Computed values

A sheet of Si was studied in revPBE+D3(BJ), where its workfunction equals 4.66 eV.
K2Na6Ni5O10 [Cm] was studied in r²SCAN, where its maximum local spin moment equals 0.550 μB.
Li16N8OSb2 [R-3] was studied in GGA-PBE, where its volume per atom equals 9.9 Å³ per atom.
Al4C2Sn [R3m] was studied in LDA, where its N(E) within ~0.2 eV of EF equals 0.229 states/eV per atom.
anti-K2NiF4-type Ca4OP2 ((110)-plane biaxial strain: +0.75%) was studied in PET-OMAD-S (machine-learned potential), where its volume per atom equals 21.3 Å³ per atom.
bcc Nb was studied in CHGNet 0.3.0 (machine-learned potential), where its VRH shear modulus G equals 9.62 GPa, its Young's modulus (Voigt–Reuss–Hill average) equals 28.18 GPa, its C11 equals 163.5 GPa, its C12 equals 116.0 GPa, its C44 equals 4.71 GPa and its ν_VRH equals 0.464. In experiments on it, the shear modulus is 39 GPa (bcc), the Young's modulus is 104 GPa (bcc), the C11 is 246 GPa (cubic, single crystal, 298 K), the C12 is 134 GPa, the C44 is 28 GPa (bcc, single crystal, ultrasonic) and the Poisson's ratio is 0.38.
Within WC, a sheet of ZrS2 (+1.5% uniaxial strain along a shortest lattice vector) (remark: without LO-TO splitting) is found to have a maximum zone-center phonon frequency (no LO-TO splitting) of 337 cm⁻¹.
Ga7P4As3 [R3] (-0.5% biaxial strain in the (0001) plane) was studied in r²SCAN, where its computed bandgap energy equals 1.77 eV.